crystal & symmetry & case & theory & remark & surface formation energy [J/m²] \\
\hline
BaAgBi (11-20) & P6$_3$/mmc & 9.8 Å slab & WC & doubtful: it includes the strain energy of another functional's geometry & 0.72 \\
Zr$_6$Ga$_2$Al (10-10) & P-62m & 13.0 Å slab & HSEsol & doubtful: it includes the strain energy of another functional's geometry & 2.08 \\
HNiOCl (0 1 0) & R3m & 9.7 Å slab & DFT-HSE06 & doubtful: it includes the strain energy of another functional's geometry & 0.30 \\
CoGe (cobalt monogermanide) & Pnma & (1 0 0) slab, 13.4 Å slab & r2SCAN+rVV10 & doubtful: the reference from which the result counts may be unsound & 2.10 \\
SrNiAl$_2$ (11-20) & R3m & 8.4 Å slab & PET-OMat-S (machine-learned potential) & - & 0.91 \\
TiNbGe (0 0 1) & I4/mmm & 14.2 Å slab & DFT-HSE06 & doubtful: it includes the strain energy of another functional's geometry & 1.67 \\
YAu$_2$Ga$_2$ (1 0 0) & P4/nmm & 4.3 Å slab & MS1 & doubtful: it includes the strain energy of another functional's geometry & 1.10 \\
OsRuP4 & P2/m & (110) surface, 10.1 Å film & DFT-PBEsol & - & 1.81 \\
YZn$_2$Ga$_2$ (1 0 0) & P4/nmm & 4.1 Å slab & DFT-r2SCAN & - & 1.16 \\
BaPd$_2$Au (10-10) & R-3m & 5.3 Å slab & optB88-vdW & doubtful: it includes the strain energy of another functional's geometry & 1.03 \\
InSn$_3$ (0001) & P6$_3$/mmc & 8.2 Å slab & WC & - & 0.51 \\
Sc$_4$Ru$_3$Si (1 1 0) & P4/mmm & 9.1 Å slab & SevenNet-l3i5 (machine-learned potential) & - & 1.28 \\